Simulation summary

With r2SCAN+SOC, we obtain for In1 La1 Y2(100) surface in I-4m2, #119 (9.5 Å thin film) a computed band gap of 0.00 eV.

Calculations on Ga2 In1 Sb3(110) surface in Cmc2_1, #36 (4.3 Å thin film) with HISS+SOC yield a computed band gap of 2.02 eV.

With mBEEF, we obtain for Mn3 Nb2 Ti1(110) surface in P4/mmm, #123 (8.5 Å thin film) (remark: doubtful) a computed band gap of 0.00 eV.

Calculations on Sn1 Te2(110) surface in Pa-3, #205 (5.3 Å thin film) with hybrid DFT (HSE06) yield a computed band gap of 1.41 eV.

With hybrid DFT (HSE06), we obtain for Al1 Mg2 Na1 S4 in I-42m, #121 a computed band gap of 4.46 eV.

With DFT (r2SCAN), we obtain for Co4 Ga3 Hf2(001) surface in C2/m, #12 (7.8 Å thin film) (remark: doubtful) a computed band gap of 0.00 eV.

Calculations on ordered Hg0.4Zn0.6S0.8Se0.2(010) surface in Cm, #8 (3.9 Å thin film) with HISS yield a computed band gap of 3.33 eV.

With hybrid DFT (HSE06), we obtain for Al2 Ru3 Ta1(110) surface in P4/mmm, #123 (6.5 Å thin film) a computed band gap of 0.00 eV.

Calculations on the (001) surface of CaPd4P2 in P42/mnm (3.7 Å film) with DFT (r2SCAN) yield a computed band gap of 0.00 eV.

Calculations on Cu4 Ga4 Sr1(101) surface in I4/m, #87 (7.9 Å thin film) with HISS yield a computed band gap of 0.00 eV.

Calculations on Ba1 Be1 H1 P1(11-20) surface in P3m1, #156 (17.9 Å thin film) with vdW-DF3-opt1 yield a computed band gap of 1.43 eV.

Calculations on Ir4Pt4Cu3Ni3 in P1 with HISS yield a computed band gap of 0.00 eV.

Calculations on Ag2 Bi1 Mg2 Sb1 in Imma, #74 with hybrid DFT (HSE06) yield a computed band gap of 0.00 eV.

With evGW0@r2SCAN, we obtain for orthorhombic SiAs2 in Pbam a computed band gap of 1.71 eV.

Calculations on Ag2 Pd5 Sc1 in I4/mmm, #139 with hybrid DFT (HSE06) yield a computed band gap of 0.00 eV.

With HSE03, we obtain for H12 Pb1 Sn1 Sr2 in R-3, #148 a computed band gap of 0.76 eV.

With hybrid DFT (HSE06), we obtain for ordered InP0.5As0.5 in Pmc2_1, #26 a computed band gap of 0.94 eV.

With HISS, we obtain for Ge2 Sn1(001) surface in I4_1/amd, #141 (d_slab = 9.0 Å, hydrogen termination) a computed band gap of 1.35 eV.

Calculations on Fe1 Pt1 Sb2 Ti2(110) surface in I-42d, #122 (6.4 Å thin film) with hybrid DFT (HSE06) yield a computed band gap of 0.71 eV.

With HISS, we obtain for MgPtAgGa in F-43m a computed band gap of 0.00 eV.

Calculations on a (100) film of CaPdAgSi2 (about 10 Å thick, with Cd for the outermost Ag) with hybrid DFT (HSE06) yield a computed band gap of 0.00 eV.

With HSE03, we obtain for B4 Co1 Ni8 Pd2 Pt1 in Cm, #8 a computed band gap of 0.00 eV.

With hybrid DFT (HSE06), we obtain for Cd1 Na2 Se4 Si1 in I-4, #82 a computed band gap of 3.02 eV.

Calculations on Al1 Co1 Cu1 Ir1(110) surface in F-43m, #216 (8.2 Å thin film) with hybrid DFT (HSE06) yield a computed band gap of 0.00 eV.

With hybrid DFT (HSE06), we obtain for Ag4 Sc5 Si1 in P4/mmm, #123 a computed band gap of 0.00 eV.

With hybrid DFT (HSE06), we obtain for the (100) surface of Y2CuSe in Cmcm (11.6 Å film) a computed band gap of 0.00 eV.

Calculations on Cu2 Hg1 S2 Se2 Si1(110) surface in Fmm2, #42 (5.6 Å thin film) with hybrid DFT (HSE06) yield a computed band gap of 1.92 eV.

With DFT (PBEsol), we obtain for the (10-10) surface of ScZnIn in P-62m (6.6 Å film) a computed band gap of 0.00 eV.

With DFT (PBEsol), we obtain for the (100) surface of UNCl in P4/nmm (15.3 Å film) (remark: doubtful) a computed band gap of 0.00 eV.

With DFT (PBEsol), we obtain for a sheet of Pd1 Pt2 Se6 in P-31m, #162 (2-layer stack) a computed band gap of 0.15 eV.

With hybrid DFT (HSE06), we obtain for Ag1 Ba1 Mg1(100) surface in I4/mmm, #139 (7.1 Å thin film) a computed band gap of 0.00 eV.

With hybrid DFT (HSE06), we obtain for the (110) surface of Nb4CrN5 in I4/m (9.7 Å film) a computed band gap of 0.00 eV.